Simulation summary

Calculations on TiAlBr6 [R-3] with r2SCAN+D3(BJ) yield a formation energy of -1.42 eV per atom.

Calculations on Ti5S4Se6 [C2/m] (C2/m order with 23% unlike pairs) with r2SCAN+D3(BJ) yield a formation energy of -1.41 eV per atom.

With PBEsol, we obtain for Mo2TiSi3C6 [P3m1] a formation energy of 0.05 eV per atom.

With MACE-MPA-0+D3(BJ) (machine-learned potential), we obtain for Bi2CuAuO2S2 [P-4m2] a formation energy of -0.75 eV per atom.

Calculations on HfV3Co4Si4 [Pm] with r2SCAN yield a formation energy of -0.61 eV per atom.

With PBEsol, we obtain for Fe10Mg2As3P [C2] a formation energy of -0.15 eV per atom.

Calculations on AlGaAsSb [P2/m] with AM05 (remark: doubtful: it includes the strain energy of another functional's geometry) yield a formation energy of -0.04 eV per atom.

With RPA@r2SCAN, we obtain for ZrNH [P4222] a formation energy of -0.91 eV per atom.